{"compound": "fcc Au", "system": "+0.75% biaxial strain in the (111) plane", "method": "r²SCAN", "DOS near EF (about ±0.2 eV) [states/eV per atom]": 0.271, "mean magnitude of the group velocity on the Fermi surface [10⁵ m/s]": 14.25, "⟨σ∥⟩ (tension positive) [GPa]": 0.303}
{"compound": "Ca1 Ir1 Pt1 Sn4 Sr1", "space_group": "Amm2", "method": "BEEF-vdW", "DOS near EF (about ±0.2 eV) [states/eV per atom]": 0.403}
{"compound": "CrS", "space_group": "P63/mmc", "method": "r²SCAN", "remark": "not the ground state", "DOS near EF (about ±0.2 eV) [states/eV per atom]": 0.410, "mean magnitude of the group velocity on the Fermi surface [10⁵ m/s]": 2.809, "spin polarization near the Fermi level [%]": 79.67, "arithmetic mean of the Voigt and Reuss shear moduli [GPa]": 25.27, "polycrystalline Young's modulus (Hill) [GPa]": 68.96, "elastic modulus C11 [GPa]": 120.5}
{"compound": "CrOs3", "space_group": "Pmmn", "method": "GGA-PBEsol", "DOS near EF (about ±0.2 eV) [states/eV per atom]": 0.790}
{"compound": "NbMo", "space_group": "Pm-3m", "method": "PBEsol+SOC", "DOS near EF (about ±0.2 eV) [states/eV per atom]": 0.575, "mean magnitude of the group velocity on the Fermi surface [10⁵ m/s]": 8.427}
{"compound": "Al1 W3", "space_group": "P4/mmm", "method": "GGA-PBEsol", "DOS near EF (about ±0.2 eV) [states/eV per atom]": 0.791}
{"compound": "NiAs-type NiS", "method": "LDA", "DOS near EF (about ±0.2 eV) [states/eV per atom]": 0.645}
{"compound": "B4 Mn1", "space_group": "Pnnm", "system": "+0.75% uniaxial strain along [001]", "method": "v2-sregTM", "DOS near EF (about ±0.2 eV) [states/eV per atom]": 0.130, "spin polarization near the Fermi level [%]": -27.36, "largest atomic spin magnetic moment [Bohr magnetons]": 0.620}
{"compound": "As2 B2 In3 Sb3", "space_group": "Cm", "method": "vdW-DF2", "DOS near EF (about ±0.2 eV) [states/eV per atom]": 0.088}
{"compound": "Fe2 Pd1 Pt1", "space_group": "Pmmm", "method": "LDA", "DOS near EF (about ±0.2 eV) [states/eV per atom]": 0.662, "mean magnitude of the group velocity on the Fermi surface [10⁵ m/s]": 4.356, "spin polarization near the Fermi level [%]": -42.21, "largest atomic spin magnetic moment [Bohr magnetons]": 2.761, "orbital contribution to the magnetic moment of the most magnetic element [Bohr magnetons]": 0.083}
{"compound": "Ir1 Pd1 Pt2 Si4", "space_group": "Pm", "system": "+1% biaxial strain in the (010) plane", "method": "r2SCAN+rVV10", "DOS near EF (about ±0.2 eV) [states/eV per atom]": 0.215}
{"compound": "ordered SbGaS₀.₅Se₂.₅", "space_group": "P3̄m1", "method": "HSE12", "DOS near EF (about ±0.2 eV) [states/eV per atom]": 0.075}
{"compound": "Cu1 Ir1 Mo4 Ta1 W1", "space_group": "Pmm2", "method": "GGA-PBEsol", "DOS near EF (about ±0.2 eV) [states/eV per atom]": 1.131}
{"compound": "Ag1 Al5 Cu1 Pt1", "space_group": "P4mm", "system": "+1.5% uniaxial strain along [001]", "method": "r²SCAN", "DOS near EF (about ±0.2 eV) [states/eV per atom]": 0.274, "E_strained − E_unstrained [meV/atom]": 1.376, "uniaxial stress (+ tensile, − compressive) [GPa]": 1.711}
{"compound": "Co1 Rh1 Ta1 Zn1", "space_group": "I4̄m2", "method": "HSE", "DOS near EF (about ±0.2 eV) [states/eV per atom]": 0.248, "mean magnitude of the group velocity on the Fermi surface [10⁵ m/s]": 7.582}
{"compound": "Al3 Co2", "space_group": "P3̄m1", "method": "r²SCAN", "DOS near EF (about ±0.2 eV) [states/eV per atom]": 0.759}
{"compound": "In1 Y2 Zn1", "space_group": "Fm3̄m", "method": "BEEF-vdW", "DOS near EF (about ±0.2 eV) [states/eV per atom]": 0.744, "mean magnitude of the group velocity on the Fermi surface [10⁵ m/s]": 3.107, "total-energy difference E − E_P4/mmm [meV/atom]": 14.35}
{"compound": "Fe1 Nb3", "space_group": "P4/mmm", "method": "r2SCAN+rVV10", "DOS near EF (about ±0.2 eV) [states/eV per atom]": 0.972, "mean magnitude of the group velocity on the Fermi surface [10⁵ m/s]": 4.389, "spin polarization near the Fermi level [%]": -5.37, "largest atomic spin magnetic moment [Bohr magnetons]": 2.285}
{"compound": "Ag1 Au4 Sc5", "space_group": "P4/mmm", "method": "r²SCAN", "remark": "doubtful", "DOS near EF (about ±0.2 eV) [states/eV per atom]": 0.684}
{"compound": "Co1 Ga1 Ru1 Ta1", "space_group": "F4̄3m", "method": "r²SCAN", "DOS near EF (about ±0.2 eV) [states/eV per atom]": 0.328, "mean magnitude of the group velocity on the Fermi surface [10⁵ m/s]": 3.906, "spin polarization near the Fermi level [%]": 97.54, "largest atomic spin magnetic moment [Bohr magnetons]": 1.146, "orbital contribution to the magnetic moment of the most magnetic element [Bohr magnetons]": 0.045}
{"compound": "ordered GaAs₀.₄Sb₀.₆", "space_group": "R3m", "system": "+1.5% biaxial strain in the (0001) plane, other dimensions held", "method": "vdW-DF", "DOS near EF (about ±0.2 eV) [states/eV per atom]": 0.063, "E_strained − E_unstrained [meV/atom]": 4.198, "⟨σ∥⟩ (tension positive) [GPa]": 1.431}
{"compound": "Ag2 Mg3 P2 Te1", "space_group": "P4/mmm", "method": "SCAN", "DOS near EF (about ±0.2 eV) [states/eV per atom]": 0.406}
{"compound": "A15 V₃Sn", "space_group": "Pm3̄n", "method": "LDA", "DOS near EF (about ±0.2 eV) [states/eV per atom]": 1.678}
{"compound": "Al3 Pt2", "space_group": "P3̄m1", "method": "LDA", "DOS near EF (about ±0.2 eV) [states/eV per atom]": 0.170}
{"compound": "In2 Pt5 Sc1", "space_group": "I4/mmm", "method": "r²SCAN", "DOS near EF (about ±0.2 eV) [states/eV per atom]": 0.265}
{"compound": "Mo2 S3", "space_group": "P2₁/m", "system": "+1.5% uniaxial strain along [010]", "method": "GGA-PBEsol", "DOS near EF (about ±0.2 eV) [states/eV per atom]": 0.431, "E_strained − E_unstrained [meV/atom]": 2.305, "uniaxial stress (+ tensile, − compressive) [GPa]": 3.182}
{"compound": "Te3 Ti1", "space_group": "P2₁/m", "system": "+3% uniaxial strain along [100]", "method": "r2SCAN+rVV10", "DOS near EF (about ±0.2 eV) [states/eV per atom]": 0.329}
{"compound": "Se4 V1 Zn2", "space_group": "I4̄", "method": "MGGAC", "DOS near EF (about ±0.2 eV) [states/eV per atom]": 0.186, "spin polarization near the Fermi level [%]": 100, "largest atomic spin magnetic moment [Bohr magnetons]": 1.228}
{"compound": "NbV2Sn6", "space_group": "C222", "method": "SOGGA", "DOS near EF (about ±0.2 eV) [states/eV per atom]": 0.650, "spin polarization near the Fermi level [%]": 33.90, "largest atomic spin magnetic moment [Bohr magnetons]": 0.841}
{"compound": "wurtzite MnTe", "space_group": "P6₃mc", "system": "+2% biaxial strain in the (10-10) plane, other dimensions held", "method": "GGA-PBEsol", "remark": "not the ground state", "DOS near EF (about ±0.2 eV) [states/eV per atom]": 0.586, "mean magnitude of the group velocity on the Fermi surface [10⁵ m/s]": 1.113, "spin polarization near the Fermi level [%]": -79.41, "largest atomic spin magnetic moment [Bohr magnetons]": 4.325, "E_strained − E_unstrained [meV/atom]": 5.833, "⟨σ∥⟩ (tension positive) [GPa]": 1.628, "lab value": "unstrained MnTe (NiAs type, P63/mmc): ordered moment 5 μB (for Mn)"}
{"compound": "Ba2 In7 Sn1", "space_group": "P4̄m2", "system": "-0.5% uniaxial strain along [110]", "method": "r²SCAN", "remark": "doubtful", "DOS near EF (about ±0.2 eV) [states/eV per atom]": 0.259}
{"compound": "C1 Nb2", "space_group": "P3̄m1", "system": "on the lattice of CV2", "method": "LDA+SOC", "DOS near EF (about ±0.2 eV) [states/eV per atom]": 0.514, "mean magnitude of the group velocity on the Fermi surface [10⁵ m/s]": 5.016}